First-principles data

CdAs2O6 [P-31m, No. 162], +1.5% (0001) biaxial strain by DFT (PBEsol) → static dielectric constant κ 11.7